Computed values

| formula | theory | result |
|---|---|---|
| RuAl (B2) at Al richness 0.8 | PBE (five facets) | mean surface energy 1.48 J/m²; share of {100} facets 91.2 %; spread of the work function 158 meV; mean surface stress -1.76 N/m |
| YAg (B₂) (Ag richness: 1) | GGA-PBE | mean surface energy 1.01 J/m² |